Simulation summary

| Crystal | Space group | Method | Result |
|---|---|---|---|
| Cl$_{3}$MnTl | Pnma | r²SCAN+SOC | μ$_{orb}$ of Mn (spins ∥ c) 0.005 Bohr magnetons; Mn orbital moment for magnetization along the b axis 0.005 Bohr magnetons |
| Cl$_{8}$MnRbZn$_{2}$ | P$\bar{1}$ | r²SCAN+SOC | m$_{orb}$(Mn) for M ∥ [1 −0.69 −0.41] -0.008 Bohr magnetons; m$_{orb}$(Mn) for M ∥ [1 0.72 0.23] 0.005 Bohr magnetons |
| TaV4Al3 | Pmmm | r²SCAN+SOC | orbital moment of Ta for a-axis magnetisation -0.037 Bohr magnetons |
| Fe$_{2}$ORh | P3m1 | r²SCAN+SOC | μ$_{orb}$ of Rh (spins ∥ c) 0.056 Bohr magnetons; μ$_{orb}$ of O (spins ∥ c) 0.002 Bohr magnetons; orbital moment of Rh for a-axis magnetisation 0.064 Bohr magnetons; orbital moment of O for a-axis magnetisation 0.000 Bohr magnetons |
| FeNi5Pd6 | P2/m | r²SCAN+SOC | m$_{orb}$(Fe) for M ∥ [1 0 −0.06] 0.056 Bohr magnetons; Fe orbital moment for magnetization along the b axis 0.058 Bohr magnetons |
| CrSiTi | Pnma | r²SCAN+SOC | orbital moment of Cr for a-axis magnetisation -0.010 Bohr magnetons; μ$_{orb}$ of Cr (spins ∥ c) -0.012 Bohr magnetons |
| Al$_{2}$CrCu | P4/mmm | r²SCAN+SOC | μ$_{orb}$ of Cr (spins ∥ c) -0.009 Bohr magnetons; orbital moment of Cr for a-axis magnetisation -0.008 Bohr magnetons |
| K$_{4}$MnO$_{4}$ | P$\bar{1}$ | r²SCAN+SOC | m$_{orb}$(Mn) for M ∥ [−0.09 −0.21 1] -0.029 Bohr magnetons |
| FeSiZr$_{2}$ | Amm2 | r²SCAN+SOC | μ$_{orb}$ of Fe (spins ∥ c) 0.045 Bohr magnetons; Fe orbital moment for magnetization along the b axis 0.047 Bohr magnetons |
| CoNi$_{2}$Sc$_{4}$ | R$\bar{3}$m | r²SCAN+SOC | m$_{orb}$(Co) for M ∥ [0.50 1 0.29] 0.037 Bohr magnetons; m$_{orb}$(Ni) for M ∥ [0.50 1 0.29] 0.004 Bohr magnetons; orbital moment of Co for a-axis magnetisation 0.038 Bohr magnetons |
| MnRh14Cu | P4/mmm | r²SCAN+SOC | μ$_{orb}$ of Mn (spins ∥ c) 0.022 Bohr magnetons; orbital moment of Mn for a-axis magnetisation 0.030 Bohr magnetons |
| MnScN2 | C2/m | r²SCAN+SOC | Mn orbital moment for magnetization along the b axis -0.010 Bohr magnetons; Mn orbital moment for magnetization along [101] -0.010 Bohr magnetons |
| ScFe6Ga6 | Immm | r²SCAN+SOC | orbital moment of Sc for a-axis magnetisation -0.014 Bohr magnetons; μ$_{orb}$ of Sc (spins ∥ c) -0.016 Bohr magnetons |
| Ba$_{2}$F$_{2}$Mn$_{2}$OSe$_{2}$ | I4/mmm | r²SCAN+SOC | μ$_{orb}$ of Mn (spins ∥ c) 0.004 Bohr magnetons; orbital moment of Mn for a-axis magnetisation 0.008 Bohr magnetons |
| AlFeMn$_{2}$ | P4mm | r²SCAN+SOC | μ$_{orb}$ of Fe (spins ∥ c) 0.052 Bohr magnetons; orbital moment of Fe for a-axis magnetisation 0.056 Bohr magnetons |
| rocksalt MnTe | Fm$\bar{3}$m | r²SCAN+SOC | Mn orbital moment for magnetization along [1 1 $\bar{1}$] 0.026 Bohr magnetons; Mn orbital moment for magnetization along [1 $\bar{1}$ 0] 0.028 Bohr magnetons |
| CrIr$_{6}$Mo | P$\bar{6}$m2 | r²SCAN+SOC | μ$_{orb}$ of Mo (spins ∥ c) -0.003 Bohr magnetons; orbital moment of Mo for a-axis magnetisation -0.001 Bohr magnetons |
| AlFeZr | Imma | r²SCAN+SOC | Zr orbital moment for magnetization along the b axis -0.022 Bohr magnetons; Fe orbital moment for magnetization along the b axis 0.061 Bohr magnetons; Al orbital moment for magnetization along the b axis -0.003 Bohr magnetons; orbital moment of Zr for a-axis magnetisation -0.025 Bohr magnetons; orbital moment of Fe for a-axis magnetisation 0.072 Bohr magnetons; orbital moment of Al for a-axis magnetisation -0.003 Bohr magnetons |
| CrI$_{2}$ | C2/m | r²SCAN+SOC | I orbital moment for magnetization along [1 0 $\bar{1}$] 0.016 Bohr magnetons; Cr orbital moment for magnetization along [101] 0.021 Bohr magnetons; I orbital moment for magnetization along [101] 0.013 Bohr magnetons |
| V2FePd8 | C2/m | r²SCAN+SOC | m$_{orb}$(V) for M ∥ [1 0 −0.12] 0.009 Bohr magnetons; m$_{orb}$(Fe) for M ∥ [1 0 −0.12] 0.069 Bohr magnetons; V orbital moment for magnetization along the b axis 0.017 Bohr magnetons; Fe orbital moment for magnetization along the b axis 0.065 Bohr magnetons |
| Co$_{2}$Zr$_{3}$ | Immm | r²SCAN+SOC | orbital moment of Co for a-axis magnetisation 0.013 Bohr magnetons; μ$_{orb}$ of Co (spins ∥ c) 0.008 Bohr magnetons |
| Mn$_{3}$Pd$_{12}$Pt | P4/mmm | r²SCAN+SOC | μ$_{orb}$ of Pt (spins ∥ c) 0.096 Bohr magnetons; orbital moment of Pt for a-axis magnetisation 0.134 Bohr magnetons |
| CrFe$_{2}$Ir | I$\bar{4}$m2 | r²SCAN+SOC | μ$_{orb}$ of Ir (spins ∥ c) 0.069 Bohr magnetons; orbital moment of Cr for a-axis magnetisation 0.019 Bohr magnetons; orbital moment of Ir for a-axis magnetisation 0.083 Bohr magnetons |
| CaCo$_{2}$Ge$_{2}$Mg | P$\bar{3}$m1 | r²SCAN+SOC | m$_{orb}$(Co) for M ∥ [−0.12 −0.23 1] 0.065 Bohr magnetons |
| Mn$_{3}$PtRh$_{2}$ | P$\bar{3}$m1 | r²SCAN+SOC | μ$_{orb}$ of Pt (spins ∥ c) 0.086 Bohr magnetons; orbital moment of Pt for a-axis magnetisation 0.080 Bohr magnetons |
| AgCl$_{3}$Mn | R$\bar{3}$ | r²SCAN+SOC | μ$_{orb}$ of Mn (spins ∥ c) 0.004 Bohr magnetons; orbital moment of Mn for a-axis magnetisation 0.004 Bohr magnetons |
| Al$_{2}$Co$_{2}$IrMn$_{2}$Rh | P$\bar{4}$m2 | r²SCAN+SOC | Ir orbital moment for magnetization along [110] -0.074 Bohr magnetons |
| Co$_{2}$RuY$_{2}$ | C2/c | r²SCAN+SOC | Ru orbital moment for magnetization along the b axis 0.031 Bohr magnetons; m$_{orb}$(Y) for M ∥ [1 0 0.89] -0.007 Bohr magnetons; m$_{orb}$(Co) for M ∥ [1 0 0.89] 0.076 Bohr magnetons; m$_{orb}$(Ru) for M ∥ [1 0 0.89] 0.037 Bohr magnetons |
| NiPt$_{3}$ | Pmmn | r²SCAN+SOC | Ni orbital moment for magnetization along the b axis 0.015 Bohr magnetons; μ$_{orb}$ of Ni (spins ∥ c) 0.015 Bohr magnetons |
| GaPd$_{14}$V | P4/mmm | r²SCAN+SOC | orbital moment of V for a-axis magnetisation 0.015 Bohr magnetons |
| CoFe$_{4}$RhSi$_{2}$ | P$\bar{4}$m2 | r²SCAN+SOC | μ$_{orb}$ of Rh (spins ∥ c) 0.004 Bohr magnetons; orbital moment of Co for a-axis magnetisation 0.037 Bohr magnetons; orbital moment of Rh for a-axis magnetisation 0.009 Bohr magnetons |
| Ni$_{3}$Rh | C2/m | r²SCAN+SOC | m$_{orb}$(Rh) for M ∥ [0.21 0 1] 0.052 Bohr magnetons; m$_{orb}$(Rh) for M ∥ [1 0 −0.45] 0.053 Bohr magnetons |